Simulation summary

formula & space group & case & method & ΔE$_{f}$ [eV atom⁻¹] \\
\hline
ThFe2GeC & Cmcm & - & DFT-PBEsol & -0.46 \\
NbPSe & R$\bar{3}$m & - & r2SCAN+rVV10 & -0.81 \\
indium iridium telluride InIrTe & P3m1 & - & r2SCAN+rVV10 & 0.00 \\
bismuth platinum sulfide BiPtS$_{3}$ & C2/m & - & r2SCAN+rVV10 & -0.34 \\
ordered Mg$_{0.5}$Cd$_{0.5}$Sb & P4$_{2}$/mmc & - & r2SCAN+rVV10 & -0.08 \\
intermetallic ThCoSn & P$\bar{6}$2m & - & DFT-PBEsol & -0.56 \\
Mg$_{3}$Si$_{4}$B$_{6}$F$_{40}$ & P$\bar{3}$ & - & DFT-r2SCAN & -3.32 \\
francium rubidium oxide FrRb$_{3}$O & Pm$\bar{3}$m & - & DFT-r2SCAN & -0.38 \\
Mg$_{3}$B$_{6}$C$_{8}$ & P6$_{3}$ & - & DFT-r2SCAN & -0.16 \\
Ca$_{9}$SiSb$_{2}$N$_{2}$ & P$\bar{3}$m1 & - & DFT-r2SCAN & -1.02 \\
Ta2Zn4N & I4122 & - & DFT-r2SCAN & -0.25 \\
ruthenium tantalum oxide RuTaO$_{5}$ & P2$_{1}$/c & - & r2SCAN+rVV10 & -2.09 \\
CuHfO3 & P21 & - & DFT-r2SCAN & -2.55 \\
Os₄NiTaSc₂B₂ & P4/mbm & - & DFT-r2SCAN & -0.59 \\
LiFe$_{2}$O$_{5}$B & Pbam & - & r2SCAN+U & -2.09 \\
thulium antimonide TmSb & Fm$\bar{3}$m & - & DFT-r2SCAN & -1.32 \\
tin selenide Sn$_{2}$Se$_{3}$ & R$\bar{3}$m & - & r2SCAN+rVV10 & -0.43 \\
calcium molybdenum oxide Ca$_{2}$MoO$_{5}$ & P2$_{1}$/c & spin-restricted & DFT-r2SCAN & -2.86 \\
tantalum vanadium carbide TaV$_{2}$C$_{2}$ & C2/m & - & DFT-r2SCAN & -0.63 \\
calcium magnesium oxide CaMgO$_{2}$ & C2/m & - & r2SCAN+rVV10 & -3.07 \\
platinum indium silicide PtInSi$_{2}$ & P2$_{1}$/m & - & DFT-r2SCAN & -0.35 \\
potassium iron telluride K$_{2}$FeTe$_{2}$ & Ibam & - & DFT-r2SCAN & -0.85 \\
Li2AgSiO4 & Pc & - & DFT-r2SCAN & -1.99 \\
BaVC & P4/nmm & - & DFT-r2SCAN & -0.31 \\